DFT results

r2SCAN meta-GGA run on Mn2TaGe (I4/mmm) finished: electrons per atom (filled shells, Mn 3d) = 5.6, band centre from the Fermi level (filled shells, Mn 3d) = -2.92 eV, electrons per atom (filled shells, Ta 5d) = 4.4, band centre from the Fermi level (filled shells, Ta 5d) = -2.47 eV, electrons per atom (filled shells, Ge 4s) = 1.4, band centre from the Fermi level (filled shells, Ge 4s) = -9.77 eV
r2SCAN meta-GGA run on Mg2NbIr5B2 (P4/mbm) finished: electrons per atom (filled shells, Nb 4d) = 4.2, band centre from the Fermi level (filled shells, Nb 4d) = -3.65 eV, electrons per atom (filled shells, Ir 5d) = 8.0, band centre from the Fermi level (filled shells, Ir 5d) = -3.61 eV, electrons per atom (filled shells, B 2p) = 2.7, band centre from the Fermi level (filled shells, B 2p) = -5.54 eV
r²SCAN+rVV10 run on Sr2LaYSe4 (P2/m) finished: electrons per atom (filled shells, La 5d) = 2.2, electrons per atom (filled shells, La 4f) = 0.2, band centre from the Fermi level (filled shells, La 4f) = -2.94 eV, electrons per atom (filled shells, Y 4d) = 2.0, electrons per atom (filled shells, Se 4p) = 4.9, band centre from the Fermi level (filled shells, Se 4p) = -4.48 eV
r2SCAN meta-GGA run on Co2SnAs (P21/c) finished: electrons per atom (filled shells, As 4s) = 1.6, band centre from the Fermi level (filled shells, As 4s) = -12.27 eV, electrons per atom (filled shells, As 4p) = 3.6, band centre from the Fermi level (filled shells, As 4p) = -4.82 eV
r²SCAN+U run on Li4NiPtO6 (C2) finished: electrons per atom (filled shells, Ni 3d) = 8.0, band centre from the valence band top (filled shells, Ni 3d) = -4.12 eV, electrons per atom (filled shells, Pt 5d) = 7.6, band centre from the valence band top (filled shells, Pt 5d) = -3.83 eV, electrons per atom (filled shells, O 2p) = 5.0, band centre from the valence band top (filled shells, O 2p) = -3.33 eV
r²SCAN+rVV10 run on C20H24Br2N8O6S2 (P-1) finished: electrons per atom (filled shells, N 2p) = 3.9, band centre from the valence band top (filled shells, N 2p) = -5.33 eV, electrons per atom (filled shells, S 3p) = 1.4, band centre from the valence band top (filled shells, S 3p) = -6.94 eV, electrons per atom (filled shells, Br 4p) = 5.0, band centre from the valence band top (filled shells, Br 4p) = -2.43 eV
r2SCAN meta-GGA run on Zr3GaCN (P-3m1) finished: electrons per atom (filled shells, Zr 4d) = 2.7, band centre from the Fermi level (filled shells, Zr 4d) = -2.97 eV, electrons per atom (filled shells, Ga 4s) = 1.2, band centre from the Fermi level (filled shells, Ga 4s) = -5.91 eV, electrons per atom (filled shells, Ga 4p) = 2.2, band centre from the Fermi level (filled shells, Ga 4p) = -2.07 eV
r2SCAN meta-GGA run on Ag2US3 (C2/m) finished: electrons per atom (filled shells, Ag 4d) = 9.8, band centre from the valence band top (filled shells, Ag 4d) = -4.16 eV, electrons per atom (filled shells, U 6d) = 2.3, electrons per atom (filled shells, U 5f) = 2.9, band centre from the valence band top (filled shells, U 5f) = -0.99 eV, electrons per atom (filled shells, S 3p) = 4.6
r²SCAN+U run on FeClF (P42/mmc) finished: electrons per atom (filled shells, Fe 3d) = 6.2, band centre from the valence band top (filled shells, Fe 3d) = -3.15 eV, electrons per atom (filled shells, Cl 3p) = 5.6, band centre from the valence band top (filled shells, Cl 3p) = -3.07 eV, electrons per atom (filled shells, F 2p) = 5.7, band centre from the valence band top (filled shells, F 2p) = -4.53 eV
r2SCAN meta-GGA run on Cu6Ag (I4/mmm) finished: electrons per atom (filled shells, Cu 3d) = 9.8, band centre from the Fermi level (filled shells, Cu 3d) = -2.93 eV, electrons per atom (filled shells, Ag 4d) = 9.8, band centre from the Fermi level (filled shells, Ag 4d) = -5.28 eV
r2SCAN meta-GGA run on ScZr2In (P4/mmm) finished: electrons per atom (filled shells, Sc 3d) = 1.8, band centre from the Fermi level (filled shells, Sc 3d) = -1.24 eV, electrons per atom (filled shells, Zr 4d) = 3.2, band centre from the Fermi level (filled shells, Zr 4d) = -1.28 eV, electrons per atom (filled shells, In 5s) = 1.2, band centre from the Fermi level (filled shells, In 5s) = -6.15 eV
r²SCAN+U run on BaCu(SeO3)2 (P21/c) finished: electrons per atom (filled shells, Ba 5p) = 6.0, band centre from the valence band top (filled shells, Ba 5p) = -10.80 eV, electrons per atom (filled shells, Cu 3d) = 9.2, band centre from the valence band top (filled shells, Cu 3d) = -3.45 eV, electrons per atom (filled shells, Se 4p) = 2.2, band centre from the valence band top (filled shells, Se 4p) = -5.03 eV
r2SCAN meta-GGA run on TmPdSn (P-62m) finished: electrons per atom (filled shells, Sn 5p) = 2.9, band centre from the Fermi level (filled shells, Sn 5p) = -2.94 eV
r2SCAN meta-GGA run on Ni5Pd3 (P4/mmm) finished: electrons per atom (filled shells, Ni 3d) = 8.8, band centre from the Fermi level (filled shells, Ni 3d) = -2.22 eV, electrons per atom (filled shells, Pd 4d) = 9.3, band centre from the Fermi level (filled shells, Pd 4d) = -2.86 eV
r2SCAN meta-GGA run on PaRuPH (P4/nmm) finished: electrons per atom (filled shells, P 3p) = 3.2, band centre from the Fermi level (filled shells, P 3p) = -4.75 eV, electrons per atom (filled shells, H 1s) = 0.9, band centre from the Fermi level (filled shells, H 1s) = -5.34 eV
r2SCAN meta-GGA run on natrotantite (Na2Ta4O11) finished: electrons per atom (filled shells, Ta 5d) = 2.3, band centre from the valence band top (filled shells, Ta 5d) = -3.65 eV, electrons per atom (filled shells, O 2p) = 4.9, band centre from the valence band top (filled shells, O 2p) = -2.22 eV
r2SCAN meta-GGA run on CuZn6Ga (P4/mmm) finished: electrons per atom (filled shells, Ga 4p) = 3.4, band centre from the Fermi level (filled shells, Ga 4p) = -4.14 eV
r2SCAN meta-GGA run on Sc2NiZn (P4/mmm) finished: electrons per atom (filled shells, Sc 3d) = 2.0, band centre from the Fermi level (filled shells, Sc 3d) = -1.86 eV, electrons per atom (filled shells, Ni 3d) = 8.9, band centre from the Fermi level (filled shells, Ni 3d) = -2.12 eV, electrons per atom (filled shells, Zn 3d) = 9.9, band centre from the Fermi level (filled shells, Zn 3d) = -7.22 eV
r²SCAN+rVV10 run on Mg3TeSe2 (Cc) finished: electrons per atom (filled shells, Te 5s) = 1.9, band centre from the valence band top (filled shells, Te 5s) = -9.68 eV, electrons per atom (filled shells, Te 5p) = 5.4, band centre from the valence band top (filled shells, Te 5p) = -1.11 eV, electrons per atom (filled shells, Se 4p) = 5.4, band centre from the valence band top (filled shells, Se 4p) = -1.83 eV
r2SCAN meta-GGA run on PbUV2O9 (P21/c) finished: electrons per atom (filled shells, Pb 6s) = 1.9, band centre from the valence band top (filled shells, Pb 6s) = -4.79 eV, electrons per atom (filled shells, Pb 6p) = 0.8, band centre from the valence band top (filled shells, Pb 6p) = -3.07 eV, electrons per atom (filled shells, U 6d) = 1.6, band centre from the valence band top (filled shells, U 6d) = -3.29 eV
r²SCAN+rVV10 run on C4H6CuO6 (P21/c) finished: electrons per atom (filled shells, O 2p) = 4.7, band centre from the valence band top (filled shells, O 2p) = -4.35 eV
r2SCAN meta-GGA run on MgTi2Rh3 (P4/mmm) finished: electrons per atom (filled shells, Ti 3d) = 2.7, band centre from the Fermi level (filled shells, Ti 3d) = -3.13 eV, electrons per atom (filled shells, Rh 4d) = 8.4, band centre from the Fermi level (filled shells, Rh 4d) = -3.43 eV
r²SCAN+rVV10 run on LaAgSeS (R-3m) finished: electrons per atom (filled shells, Ag 4d) = 9.9, band centre from the valence band top (filled shells, Ag 4d) = -3.23 eV, electrons per atom (filled shells, La 5d) = 1.8, electrons per atom (filled shells, La 4f) = 0.2, band centre from the valence band top (filled shells, La 4f) = -1.32 eV, electrons per atom (filled shells, Se 4p) = 4.9
r²SCAN+rVV10 run on AlNSCl3 (P21/c) finished: electrons per atom (filled shells, Al 3p) = 0.9, band centre from the valence band top (filled shells, Al 3p) = -2.63 eV, electrons per atom (filled shells, N 2p) = 3.7, band centre from the valence band top (filled shells, N 2p) = -4.48 eV, electrons per atom (filled shells, S 3p) = 3.0, band centre from the valence band top (filled shells, S 3p) = -3.78 eV
r2SCAN meta-GGA run on Ti4Ni15Zn (P4/mmm) finished: electrons per atom (filled shells, Ti 3d) = 3.0, band centre from the Fermi level (filled shells, Ti 3d) = -2.84 eV, electrons per atom (filled shells, Ni 3d) = 8.9, band centre from the Fermi level (filled shells, Ni 3d) = -2.13 eV, electrons per atom (filled shells, Zn 3d) = 10, band centre from the Fermi level (filled shells, Zn 3d) = -7.22 eV
r2SCAN meta-GGA run on MnNi3Cu (C2) finished: electrons per atom (filled shells, Mn 3d) = 5.7, band centre from the Fermi level (filled shells, Mn 3d) = -2.77 eV, electrons per atom (filled shells, Ni 3d) = 8.9, band centre from the Fermi level (filled shells, Ni 3d) = -2.06 eV, electrons per atom (filled shells, Cu 3d) = 9.7, band centre from the Fermi level (filled shells, Cu 3d) = -3.19 eV
r²SCAN+rVV10 run on Tl3SnBr6 (R-3) finished: electrons per atom (filled shells, Br 4p) = 5.3, band centre from the valence band top (filled shells, Br 4p) = -2.77 eV
r2SCAN meta-GGA run on NiRhCu2 (P4mm) finished: electrons per atom (filled shells, Ni 3d) = 8.8, band centre from the Fermi level (filled shells, Ni 3d) = -2.06 eV, electrons per atom (filled shells, Rh 4d) = 8.3, band centre from the Fermi level (filled shells, Rh 4d) = -2.98 eV, electrons per atom (filled shells, Cu 3d) = 9.8, band centre from the Fermi level (filled shells, Cu 3d) = -2.85 eV
r²SCAN+rVV10 run on InGaP2S8 (P222) finished: electrons per atom (filled shells, P 3p) = 2.8, electrons per atom (filled shells, S 3p) = 4.5, band centre from the valence band top (filled shells, S 3p) = -2.40 eV
r²SCAN+U run on RbMnCl3·2H2O (P-1) finished: electrons per atom (filled shells, Rb 4p) = 6.0, band centre from the valence band top (filled shells, Rb 4p) = -9.38 eV, electrons per atom (filled shells, Mn 3d) = 5.2, band centre from the valence band top (filled shells, Mn 3d) = -2.33 eV, electrons per atom (filled shells, O 2p) = 5.1, band centre from the valence band top (filled shells, O 2p) = -5.07 eV
r2SCAN meta-GGA run on Sc4Zn2GaAl (R-3m) finished: electrons per atom (filled shells, Ga 4p) = 2.9, band centre from the Fermi level (filled shells, Ga 4p) = -2.24 eV, electrons per atom (filled shells, Al 3p) = 2.9, band centre from the Fermi level (filled shells, Al 3p) = -2.34 eV
r²SCAN+rVV10 run on Sr11CaSb9 (Iba2) finished: electrons per atom (filled shells, Sb 5s) = 1.8, band centre from the Fermi level (filled shells, Sb 5s) = -8.18 eV, electrons per atom (filled shells, Sb 5p) = 4.7, band centre from the Fermi level (filled shells, Sb 5p) = -1.33 eV